{"formula": "Ba2LaTaO6", "sg": "R-3", "xc": "GGA-PBEsol", "volume [Å³/atom]": 16}
{"formula": "SnGeSi2O8", "sg": "P2/m", "case": "biaxially strained by +0.75% in the (001) plane", "xc": "SevenNet-l3i5 (machine-learned potential)", "volume [Å³/atom]": 10}